1. Mg diffusion along the Σ11 (113)[1-10] symmetric tilt grain boundary in fcc Al: DFT-PBEsol (remark: the same calculation in r2SCAN missed its lab check) E_m(Mg_Al–V_Al) along [1-10] 0.49 eV, E_m(Mg_Al–V_Al) along [33-2] 0.89 eV